Task: estimate the r2SCAN with a full core hole result for an O atom (neighbours Ga at 1.89 Å (which has 4 O), Ga at 2.04 Å (5 O), Zn at 2.08 Å (4 O), Zn at 2.16 Å (4 O); 3.71 Å from the defect) at an O vacancy (charge +2; the missing O was bonded to 1 Ga and 2 Zn; nearest metals Zn at 2.3 Å, Zn at 3.0 Å, Ga at 3.4 Å, Zn at 3.5 Å and Ga at 3.6 Å) in amorphous InGaZnO<sub>4</sub> (smeared by 1 eV, energy axis anchored to the peak position measured for ZnO) (remark: not checked against measurements; a learned potential made the glass; includes a lasting rearrangement of the glass).
Answer: peak cross-section of the O K-edge absorption (1st of 3 peaks) 1.43 Mb, peak cross-section of the O K-edge absorption (2nd of 3 peaks) 0.79 Mb and peak cross-section of the O K-edge absorption (3rd of 3 peaks) 0.63 Mb